## AlB2-type B2Nb, +1% biaxial strain in the (11-20) plane
DFT (PBEsol) results
electronic DOS in a window of about ±0.2 eV centered on the Fermi energy: 0.349 states/eV per atom
average v_F: 8.060 10⁵ m/s
unscreened plasma energy averaged over polarisation directions: 8.408 eV
orientationally averaged ρλ figure of merit: 6.124 10⁻¹⁶ Ω m²
ΔE vs. the undeformed cell: 3.628 meV atom⁻¹
direction-averaged in-plane stress σ_ip (positive for tension): 6.276 GPa

## cubic Mg2Sn
SCAN results
remark: doubtful
electronic DOS in a window of about ±0.2 eV centered on the Fermi energy: 0.050 states/eV per atom

## Ag2AuSn (P-6m2, hexagonal)
r²SCAN+SOC results
electronic DOS in a window of about ±0.2 eV centered on the Fermi energy: 0.282 states/eV per atom
average v_F: 11.71 10⁵ m/s

## O2Rh (P4_2/mnm, tetragonal)
DFT (PBE) results
electronic DOS in a window of about ±0.2 eV centered on the Fermi energy: 0.601 states/eV per atom

## NbZrRuC (P-6m2)
r2SCAN meta-GGA results
electronic DOS in a window of about ±0.2 eV centered on the Fermi energy: 0.600 states/eV per atom

## C2HfTa (P4/nmm, tetragonal)
DFT (PBE) results
electronic DOS in a window of about ±0.2 eV centered on the Fermi energy: 0.275 states/eV per atom

## CaTl3 (Pm-3m, cubic)
r²SCAN+SOC results
electronic DOS in a window of about ±0.2 eV centered on the Fermi energy: 0.472 states/eV per atom
average v_F: 8.222 10⁵ m/s

## NaCl-type LuN
WC+SOC results
electronic DOS in a window of about ±0.2 eV centered on the Fermi energy: 0.046 states/eV per atom